Computed values

NiPt4Sr2Ge3 (#115), neutral Sr self-interstitial, 30-atom simulation cell, with respect to the elemental phases | DFT (PBEsol) | defect formation energy: 1.54 eV
PdPtSrO6 (#149) | SevenNet-0 (machine-learned potential) | bulk modulus: 91 GPa
Ba2OHI, (100)-cut slab, slab thickness of about 12 Å, indexed in the ordered cell, Ba atoms nearest the surface replaced with Pb | r2SCAN meta-GGA | ionization potential: 4.85 eV
Cu3Si (tricopper silicide) (#194), (0001) surface plane, d_slab = 6.1 Å | r2SCAN meta-GGA (remark: doubtful) | work function: 4.93 eV
Al3CuNi2Y3 (10-10) surface (#189), d_slab = 18.1 Å | DFT-LDA (remark: doubtful: it includes the strain energy of another functional's geometry) | surface energy: 1.75 J/m²
Pt5NiGe3 (Amm2), (010) surface, 5.8 Å film | r2SCAN+rVV10 | work function: 5.13 eV
Ca3CrN3 (Cmcm) | TASK | density of states within about 0.4 eV of the Fermi level: 0.139 states/eV per atom | spin polarisation near the Fermi level: 84.11 %
Al11PdLa (#2), neutral Al vacancy defect (next to 10 Al), 26-atom simulation cell, with respect to the elemental phases | OFR2 (remark: doubtful: it includes the strain energy of another functional's geometry) | defect formation energy: 0.29 eV